At the harmonic transition-state theory on rev-vdW-DF2 level, the loss of one H atom from adsorbed BHOH to the Mo(321) surface, leaving BOH* and H* (remark: this method missed its lab check on barriers) shows a log10 of the forward rate constant in s⁻¹ (200 °C) of 11.9, a log10 of the forward rate constant in s⁻¹ (300 °C) of 12.1, a log10 of the forward rate constant in s⁻¹ (400 °C) of 12.3 and a log10 of the backward rate constant in s⁻¹ (300 °C, per site at unit coverages) of 9.0.